vdW-DF2 gives the MoF6 adsorption complex on clean Co(0001) (molecularly adsorbed at 1.19 per nm²) (remark: at best metastable, as a reacted form is lower in r2SCAN+rVV10) a shortest bond from adsorbate F to surface Co of 2.08 Å.